Simulation summary

formula & space group & system & method & remark & result \\
\hline
Pd$_5$Zn$_2$Al & I4/mmm & (1 0 0) slab, 8.0 Å thin film & HSE06 hybrid DFT & - & density of states within about 0.2 eV of the Fermi level 0.253 states/eV per atom \\
TiMoAl$_4$ & - & (001) film, ~12 Å thick ({001} of the parent tetragonal lattice), outermost Ti replaced by Cu & r2SCAN meta-GGA & - & density of states within about 0.2 eV of the Fermi level 0.714 states/eV per atom \\
Rh$_2$Ge & - & (100) film, t ≈ 11 Å, outermost Rh atoms replaced with Co & optB86b-vdW & - & density of states within about 0.2 eV of the Fermi level 0.939 states/eV per atom; spin polarisation near the Fermi level -27.82 %; largest spin moment on one atom 1.493 μB \\
Ag$_2$Cu$_3$ & I4/mmm & - & MS0 & - & density of states within about 0.2 eV of the Fermi level 0.293 states/eV per atom \\
HfAsP & P4/nmm & (1 0 0) slab, 7.2 Å thin film & GGA-PBEsol & doubtful & density of states within about 0.2 eV of the Fermi level 0.476 states/eV per atom \\
Sc$_2$Ir$_3$Zn & P-3m1 & - & BLYP & - & density of states within about 0.2 eV of the Fermi level 0.341 states/eV per atom \\
Sr3AgIn & - & (001) film, about 11 Å thick ({110} on the underlying tetragonal axes) & r2SCAN meta-GGA & doubtful & density of states within about 0.2 eV of the Fermi level 0.893 states/eV per atom \\
RuFeSi & Cmcm & (1 0 0) slab, 7.6 Å thin film & rVV10+SOC & - & density of states within about 0.2 eV of the Fermi level 0.998 states/eV per atom; largest spin moment on one atom 2.297 μB; largest orbital moment on one atom, in size 0.062 μB \\